DFT results

AgCu2Ru3 (space group P3m1), using the Ru3Ir2Ag cell parameters
functional: r2SCAN
N(E) within ~0.2 eV of E_F: 0.864 states/eV per atom
spin polarisation near the Fermi level: -8.14 %
maximum atom-resolved spin moment: 1.175 μ_B
unscreened plasma energy averaged over polarisation directions: 5.964 eV
in-plane Drude plasma frequency: 6.637 eV
intraband plasma energy for polarisation parallel to the c axis: 4.313 eV

AsCu2 (space group Fm-3m), using the Rh2As cell parameters
functional: PBEsol
N(E) within ~0.2 eV of E_F: 0.390 states/eV per atom
average band velocity magnitude at E_F: 8.026 10⁵ m/s
unscreened plasma energy averaged over polarisation directions: 6.714 eV
ρ × λ (directional average): 9.077 10⁻¹⁶ Ω m²